DFT-r2SCAN predicts that O at an interstitial site in Hf4SiN3 in P63/mmc, No. 194 has an effective volume of one added oxygen atom of 6.9 Å³ and an O-induced change in net cell magnetic moment (one atom added) of 0.00 μB.
DFT-r2SCAN predicts that O at an interstitial site in Ni2Si3 in P63/mmc, No. 194 has an effective volume of one added oxygen atom of 10.4 Å³ and an O-induced change in net cell magnetic moment (one atom added) of 0.00 μB.
DFT-r2SCAN gives interstitial O in PtS-type platinous oxide an effective volume of one added oxygen atom of 12.8 Å³ and an O-induced change in net cell magnetic moment (one atom added) of 0.00 μB.
DFT-r2SCAN predicts that O at an interstitial site in Ni3Si2 in Cmcm, No. 63 has an effective volume of one added oxygen atom of 12.8 Å³ and an O-induced change in net cell magnetic moment (one atom added) of 0.00 μB.
DFT-r2SCAN gives O at an interstitial site in SrPr4Sn15 in P4/mmm, No. 123 (remark: 4f moments left out) an effective volume of one added oxygen atom of 29.8 Å³ and an O-induced change in net cell magnetic moment (one atom added) of 0.00 μB.
DFT-r2SCAN predicts that O at an interstitial site in Mn4Si7 in P-4c2, No. 116 has an effective volume of one added oxygen atom of 9.3 Å³ and an O-induced change in net cell magnetic moment (one atom added) of 0.00 μB.
DFT-r2SCAN predicts that O at an interstitial site in ScFeB4 in Pbam, No. 55 has an effective volume of one added oxygen atom of 12.2 Å³ and an O-induced change in net cell magnetic moment (one atom added) of 0.00 μB.
DFT-r2SCAN gives interstitial O in La2Sc2O5 in Imma, No. 74 an effective volume of one added oxygen atom of 5.5 Å³ and an O-induced change in net cell magnetic moment (one atom added) of 0.00 μB.
r2SCAN+rVV10 predicts that interstitial O in La2Co in C2/m has an effective volume of one added oxygen atom of -12.4 Å³ and an O-induced change in net cell magnetic moment (one atom added) of 0.00 μB.
DFT-r2SCAN predicts that O at an interstitial site in Pd6Al5 in Immm, No. 71 has an effective volume of one added oxygen atom of 2.9 Å³ and an O-induced change in net cell magnetic moment (one atom added) of 0.00 μB.
DFT-r2SCAN predicts that O at an interstitial site in ThUCu4Si4 in P4/mmm, No. 123 has an effective volume of one added oxygen atom of 9.9 Å³ and an O-induced change in net cell magnetic moment (one atom added) of 21.53 μB.
DFT-r2SCAN gives interstitial O in B2 MnNi in Pm-3m an effective volume of one added oxygen atom of 10.3 Å³ and an O-induced change in net cell magnetic moment (one atom added) of -0.64 μB.
DFT-r2SCAN predicts that O at an interstitial site in Ti2SiC MAX phase has an effective volume of one added oxygen atom of 6.0 Å³ and an O-induced change in net cell magnetic moment (one atom added) of 0.00 μB.
DFT-r2SCAN gives interstitial O in Pd2Si in P-62m an effective volume of one added oxygen atom of 16.7 Å³ and an O-induced change in net cell magnetic moment (one atom added) of 0.00 μB.
DFT-r2SCAN gives O at an interstitial site in Co7Ga3 in C2/m, No. 12 an effective volume of one added oxygen atom of 11.3 Å³ and an O-induced change in net cell magnetic moment (one atom added) of 1.56 μB.
DFT-r2SCAN gives O at an interstitial site in orthorhombic nickel monosilicide in Pnma, No. 62 an effective volume of one added oxygen atom of 13.7 Å³ and an O-induced change in net cell magnetic moment (one atom added) of 0.00 μB.
DFT-r2SCAN gives O at an interstitial site in IrB (iridium monoboride) in P-6m2, No. 187 an effective volume of one added oxygen atom of 15.4 Å³ and an O-induced change in net cell magnetic moment (one atom added) of 0.00 μB.
DFT-PBEsol predicts that interstitial O in Co2Te3O8 in C2/c, No. 15 has an effective volume of one added oxygen atom of -11.5 Å³, an O-induced change in net cell magnetic moment (one atom added) of 0.17 μB and an absolute value of the volume change upon addition of a single oxygen atom of 11.5 Å³.
DFT-PBEsol gives O at an interstitial site in ScHf3N4 in Pm-3m, No. 221 an effective volume of one added oxygen atom of 11.4 Å³ and an O-induced change in net cell magnetic moment (one atom added) of 0.00 μB.
DFT-r2SCAN predicts that interstitial O in orthorhombic SrNbO3 has an effective volume of one added oxygen atom of 0.5 Å³ and an O-induced change in net cell magnetic moment (one atom added) of 0.00 μB.
DFT-r2SCAN predicts that O at an interstitial site in Pd7B3 in P63mc, No. 186 has an effective volume of one added oxygen atom of 15.5 Å³ and an O-induced change in net cell magnetic moment (one atom added) of 0.00 μB.
DFT-r2SCAN gives interstitial O in NbSiO4 in I41/amd, No. 141 an effective volume of one added oxygen atom of -9.1 Å³ and an O-induced change in net cell magnetic moment (one atom added) of 1.33 μB.